{"compound": "Ga on Sn's site beside a vacancy of S in free-standing monolayer 1T-SnS2", "method": "hybrid DFT (HSE06)", "remark": "the defect holds the carrier little better than the perfect sheet does; such values missed their lab check", "transition level above valence band (+2/+1) [eV]": -0.50, "transition level below conduction band (+2/+1) [eV]": 3.03, "transition level relative to the vacuum level (+2/+1) [eV]": -7.94}
{"compound": "rhombohedral lanthanum aluminate", "system": "vacant oxygen site paired with hafnium incorporated on the aluminum sublattice (VO–HfAl), minimum-energy configuration at every charge state", "method": "hybrid DFT (HSE06)", "remark": "not checked against measurements", "transition level above valence band (+1/0) [eV]": 5.04}
{"compound": "pristine p(2×2)-reconstructed Ge(100) with buckled dimers", "system": "Mg atom (in C5H5Mg; bonded to 5 C, and to 2 Ge of the surface) of the adsorbed product of the step MgCp2 → Mg(C5H5)* + C5H5*, adsorption density 0.78 nm⁻²", "method": "PBEsol ΔSCF on r2SCAN+rVV10 geometries", "remark": "not checked against measurements; the product may have lower forms", "core-level Mg 2p3/2 binding-energy shift (relative to Mg bonded to 10 C in gaseous MgCp2) [eV]": -1.69}
{"compound": "reaction Ta(NH2)Cp2* → TaCp2* + NH2* on N-terminated ε-TaN(10-11)", "method": "optB88-vdW//rev-vdW-DF2", "remark": "the same calculation in rev-vdW-DF2 missed its lab check", "activation barrier from the adsorbed reactant [eV]": 0.61}
{"compound": "P-4m2 phase of GaAlAs₂ with carbon substituted for 3.12% of its arsenic atoms (6.8×10²⁰ dopants per cm³)", "system": "ordered alloy supercell, periodic charge-neutral doping, pristine r2SCAN lattice constants, SOC not included", "method": "LAK on r2SCAN geometries", "remark": "not checked against measurements", "Fermi level below the valence band edge (undoped host with as many holes in jellium) [eV]": 0.185}
{"compound": "amorphous In-Ga-Zn oxide (In:Ga:Zn = 3:1:1)", "system": "In atom (bonded to 5 O; 3.16 Å from the defect) at an O vacancy (charge +2; the missing O was bonded to 3 In; nearest metals In at 2.4 Å, In at 2.5 Å, In at 3.0 Å, Zn at 3.1 Å and In at 3.2 Å)", "method": "DFT (r2SCAN)", "remark": "not checked against measurements; a learned potential made the glass; without the cell's charged background, about 0.2 eV higher per unit of positive charge; with the core hole its sign may differ", "initial-state In 1s binding-energy shift (relative to its element's mean in the defect-free film) [eV]": 0.35, "initial-state In 1s binding-energy shift (relative to the same atom without the defect) [eV]": 0.04}
{"compound": "regular Si-N bond near the interface of nitrided SiO₂ on Si(110)", "system": "0.2 Å into the amorphous SiO2 from interface 1, total charge 0, reaction: Si-N + H2 → Si-H + H-N", "method": "r2SCAN + harmonic transition-state theory", "remark": "one path at one site in one model; may include a change elsewhere in the stack; only H's modes are counted; no tunnelling; not checked against measurements", "kinetic isotope effect on the forward rate, hydrogen over deuterium (at 125 °C)": 2.0, "kinetic isotope effect on the forward rate, hydrogen over deuterium (at 400 °C)": 2.0, "kinetic isotope effect on the reverse rate, hydrogen over deuterium (at 125 °C)": 3.5, "kinetic isotope effect on the reverse rate, hydrogen over deuterium (at 400 °C)": 2.4}
{"compound": "substrate-free film of 7 cation layers cut parallel to (0001) from a wurtzite-type ZnO crystal (P63mc)", "system": "2×2 supercell, 2 OH⁻ added on the face P points toward and 2 H⁺ on the opposite face, 1 substitutional Ca_Zn per 36 Å² in the middle layers", "method": "LDA on r2SCAN+rVV10 geometries", "remark": "not checked against measurements", "solution energy (taking up rock-salt CaO and giving off wurtzite ZnO) [eV per Ca]": 0.607}
{"compound": "the reaction MoO(acac)2(OH)* + H* → MoO(acac)2* + H2O* on Mo(111)", "system": "acac: acetylacetonate", "method": "optB88-vdW//rev-vdW-DF2", "remark": "this method puts whole depositions too far uphill; close to its periodic image, so may depend on the cell's size", "reaction energy (each species adsorbed separately) [eV]": 1.17}
{"compound": "Co_i in amorphous MgSiO₃", "system": "0 charge state, average over supercells", "method": "HSE06 on r2SCAN geometries", "remark": "not checked against measurements; a learned potential made the glass; an electronic state is unsure", "barrier to migrate 10 Å from its lowest site [eV]": 1.56}
{"compound": "rutile TiO2", "space_group": "P42/mnm", "system": "Ir on Ti's site, net spin 2 μB at charge +1 and 1 μB at charge 0", "method": "HSE06 + one-dimensional multiphonon theory", "remark": "depends on the cell's size; the host also self-traps holes; depends on where the coupling is taken; such values missed their lab check badly, and real capture can be far faster", "direct multiphonon capture cross-section at 300 K (hole capture at charge 0) [cm²]": 5e-17, "direct multiphonon capture cross-section at 150 K (hole capture at charge 0) [cm²]": 2.7e-17, "direct multiphonon capture cross-section at 450 K (hole capture at charge 0) [cm²]": 9.8e-17, "direct multiphonon capture coefficient at 300 K (hole capture at charge 0) [cm³/s]": 3.6e-10, "activation energy of the capture cross-section near 300 K (hole capture at charge 0) [eV]": 0.04}
{"compound": "(Mg, Ta) co-doped monoclinic HfO₂ (P21/c) with 3.12% Mg and 6.25% Ta on the cation sites", "system": "zero external stress, random alloy modelled by one Hf₂₉Ta₂MgO₆₄ SQS", "method": "r2SCAN+rVV10", "effective coordination number of Ta": 6.7, "mean bond length of Ta [Å]": 2.045, "effective coordination number of Hf": 6.7, "mean bond length of Hf [Å]": 2.123, "effective coordination number of Mg": 6.3, "mean bond length of Mg [Å]": 2.152}
{"compound": "(110)-oriented rutile SnO₂ with a bare surface", "system": "ligand transfer O* + PF5 → O-PF4* + F*, which hands F to a top Sn atom (originally bonded to 5 O), 1.29 nm² surface cell", "method": "HSE06-D3(BJ)//r2SCAN+rVV10", "remark": "not checked against measurements; sensitive to the slab's thickness; the saddle may be that of another motion", "activation barrier (from the adsorbed state) [eV]": 0.01, "transition-state energy (relative to the separated reactants) [eV]": -1.69, "reverse barrier [eV]": 0.08, "overall barrier (largest rise from any state to a later one) [eV]": 0.01}
{"compound": "intermediate of the gas-phase protolysis Ir(hfac)(CO)2 + HI → IrI(CO)2 + Hhfac", "system": "singlet, whose only reacting bonds are the old Ir-O and the new Ir-I; Hhfac: hexafluoroacetylacetone (enol), hfac: hexafluoroacetylacetonate", "method": "ωB97M-V//ωB97X-D3(BJ)", "remark": "not checked against measurements", "enthalpy at 298 K relative to the separated reactants [kJ/mol]": -73.9}
{"compound": "amorphous SiO₂ with a surface fluorine density of 4.1 nm⁻²", "system": "C atom (bonded to 3 H and N; C-N 1.49 Å) of intact adsorbed Hf(NEtMe)4, adsorption density 0.69 nm⁻²", "method": "HSE06 ΔSCF on r2SCAN+rVV10 geometries", "remark": "not checked against measurements; one small patch, and a learned potential made the glass; the surface is metastable, as it has a lower form", "core-level C 1s binding-energy shift (relative to C bonded to 3 H and N in gaseous Hf(NEtMe)4, a mean over 4 such atoms) [eV]": 0.78}
{"compound": "unsupported 6-cation-layer HfO₂ (100) slab cleaved from the antipolar Pbca phase", "system": "orientation given for a 10.0 × 5.2 × 5.0 Å bulk cell, 1 × 2 nitrogen atoms replacing 1 × 3 oxygen atoms per 26 Å² cell on each face", "method": "PBEsol on r2SCAN+rVV10 geometries", "remark": "not checked against measurements; the bare film is only metastable", "energy change from the bare film (per 3 O replaced by 2 N, taking up NH3 and giving off H2O, negative if favorable) [eV]": 4.619}
{"compound": "wurtzite BeO with 50% Zn on the cation sublattice", "system": "zero stress, single Be₂₄Zn₂₄O₄₈ SQS, homogeneous polarization switching via the nonpolar h-BN-like phase", "method": "r2SCAN+rVV10", "remark": "this method missed its lab check; real films switch at far lower fields", "intrinsic coercive field from the path's steepest slope (forward) [MV/cm]": 32.5, "intrinsic coercive field from the path's steepest slope (backward) [MV/cm]": 33.0}
{"compound": "acid hydrolysis of the Si–Ge bond in the SiGe cluster model Si(GeH₃)₂(OH)-GeH₃ by aqueous H₃O⁺", "system": "plus 3 explicit H2O, etchant conc. 1 M, proceeding associatively on a path other than the lowest found", "method": "ωB97M-V/SMD//B3LYP-D4", "remark": "this method missed its lab check; probably too high, as the hydronium must stay beside the bond; ωB97M-V's barriers for Ge and SiGe are far above those from measured etch rates", "Gibbs energy barrier at 25 °C (largest rise from the reactants or any minimum reached first) [kJ/mol]": 145.4}
{"compound": "amorphous In-Ga oxide (In:Ga = 3:1)", "system": "Ga atom (bonded to 4 O at 1.80 to 1.89 Å), defect-free, quenched sample 5", "method": "HSE06 on r2SCAN geometries", "remark": "such values missed their lab check; a learned potential made the glass", "quadrupole coupling C_Q of ⁷¹Ga [MHz]": 22.2}
{"compound": "In vacancy with 2 added H atoms near the amorphous Al₂O₃/bixbyite In₂O₃(001) interface", "system": "3.7 Å from interface 1, on the bixbyite In₂O₃ side", "method": "hybrid DFT (HSE06)", "remark": "one site in one model; this method missed its lab check", "isotropic O-17 hyperfine coupling of the atom with the most spin (charge state 0) [MHz]": -45.8}
{"compound": "MoS2", "system": "recoiling Mo atom, 2H polytype, bonded to 6 S, 150-atom cell at 0 K, at r2SCAN+rVV10's lattice, kicked along [-1 0.52 0.48 0.11], 36° from pointing at a bonded neighbour, on a line that passes 0.9 Å from the Mo atom 3.0 Å ahead, one trajectory after a recoil of 32.6 eV", "method": "r2SCAN molecular dynamics", "time of the highest potential energy [fs]": 124.4, "distance of the struck atom from its site (at the highest potential energy) [Å]": 2.81, "closest Mo-Mo approach in the cell [Å]": 1.76, "closest Mo-S approach in the cell [Å]": 1.84, "closest S-S approach in the cell [Å]": 1.77}
{"compound": "C2H5SH adsorbed on the clean TiC(100) surface", "system": "coverage 0.82 × 10¹⁴ cm⁻², molecular state", "method": "rev-vdW-DF2", "remark": "the same calculation in r2SCAN+rVV10 missed its lab check; at best metastable, as a reacted form is lower in r2SCAN+rVV10", "adsorption energy (negative if bound) [eV]": -0.78}
{"compound": "vacant O site near the interface of SiO₂ on the (001) surface of Si₀.₅Ge₀.₅ strained to Si", "system": "0.9 Å into the Si0.5Ge0.5 from interface 1, total charge 0, reaction: among the atoms of Si-Si + NH3, a step that breaks N-H and forms Si-H", "method": "HISS", "remark": "one path at one site in one model; a more direct path may be much lower; not checked against measurements", "forward barrier [eV]": 0.40, "reverse barrier [eV]": 0.98}
{"compound": "a free-standing (101) film of 6 cation layers cut from tetragonal (P42/nmc) Hf0.5Zr0.5O2", "system": "indexed on a 3.6 × 3.6 × 5.2 Å cell, Hf and Zr in alternate planes, bare, doped with 1 Ge for Hf per 45 Å² cell, dopants in the second cation layer", "method": "r2SCAN+rVV10", "remark": "not checked against measurements", "mean change on doping in the bond vectors of cation layer 1 (counted from the face near the dopants) [Å]": 0.37, "mean change on doping in the bond vectors of cation layer 2 (counted from the face near the dopants) [Å]": 0.28, "mean change on doping in the bond vectors of cation layer 3 (counted from the face near the dopants) [Å]": 0.16, "mean change on doping in the bond vectors of cation layer 4 (counted from the face near the dopants) [Å]": 0.06, "mean change on doping in the bond vectors of cation layer 5 (counted from the face near the dopants) [Å]": 0.02, "mean change on doping in the bond vectors of cation layer 6 (counted from the face near the dopants) [Å]": 0.02}
{"compound": "reaction Rh(acac)(cod)* → Rh(cod)* + acac* on Rh(211) precovered with 7.9 O per nm²", "system": "1.78 nm² cell, acac: acetylacetonate, cod: 1,5-cyclooctadiene", "method": "harmonic transition-state theory on rev-vdW-DF2", "remark": "this method missed its lab check on clean surfaces' barriers; any barrier to entering the layer is left out; only an estimate, as no saddle converged; may be too fast, as any rise to the separated fragments isn't counted", "log10 of the reaction probability per collision from the gas (300 °C, if the layer doesn't block it)": 0.0}
{"compound": "In-doped polar orthorhombic HfO₂ (Pca2₁) with In on 6.25% of cation sites and charge-compensating vacancies on 1.56% of O sites", "system": "biaxially strained (-2%) (111) film, single Hf₃₀In₂O₆₃ SQS, coherent polarization reversal through the tetragonal structure", "method": "HSE06 on r2SCAN+rVV10 geometries", "remark": "the tetragonal structure is distorted", "calculated band gap (at the transition state) [eV]": 4.85}
{"compound": "a-InZnO (In:Zn = 2:1)", "system": "In atom (bonded to 4 O at 2.05 to 2.08 Å), pristine, quenched model 7", "method": "DFT (r2SCAN)", "remark": "such values missed their lab check, which had only other elements; a learned potential made the glass", "quadrupole coupling C_Q of ¹¹⁵In [MHz]": 171, "field-gradient asymmetry η": 0.86}
{"compound": "periclase (magnesium oxide)", "system": "hydrogen in an interstitial position paired with aluminum incorporated on the magnesium sublattice (Hᵢ–Al_Mg), charge 0, Cs symmetry, atom: the defect's Al, with 6 O as neighbours", "method": "DFT (r2SCAN)", "on-site force constant (stiffest axis, with all other atoms held) [eV/Å²]": 28.4, "on-site force constant (middle axis, with all other atoms held) [eV/Å²]": 13.7, "on-site force constant (softest axis, with all other atoms held) [eV/Å²]": 13.4}
{"compound": "polar orthorhombic (Pca21) HfO2 with Pr on 12.5% of the cation sites and compensating vacancies on 3.12% of the O sites", "system": "stress-free, one quasi-random Hf28Pr4O62 cell, lowest unconstrained path found for polarization reversal in 32 formula units", "method": "DFT (r2SCAN)", "remark": "not checked against measurements; the polar phase is strongly distorted", "switching barrier [meV per formula unit]": 61.3}
{"compound": "SiBrCH₃ on Si-terminated ZrSi₂(021) (cell axes c < a < b)", "method": "rev-vdW-DF2", "remark": "this method missed its lab check", "formation energy (against CH4(g), SiH4(g), HBr(g) and H2(g)) [eV]": -1.57}
{"compound": "Ga₇AlAs₈", "space_group": "F4̄3m", "system": "hydrogen incorporated on the arsenic sublattice (HAs), ordered alloy, 16e site, 4 Ga neighbours at a mean 2.46 Å", "method": "r2SCAN with HSE06 band edges", "zero phonon line (electron capture at charge +2) [eV]": 0.77, "relaxation energy (electron capture at charge +2) [eV]": 0.30, "classical barrier to nonradiative capture (electron capture at charge +2) [eV]": 0.18}
{"compound": "the reaction CH2CH* + O* → CH2C* + OH* on Ir(100)", "method": "r2SCAN+rVV10//rev-vdW-DF2", "remark": "the same calculation in rev-vdW-DF2 missed its lab check", "activation barrier from the separately adsorbed reactants [eV]": 0.82}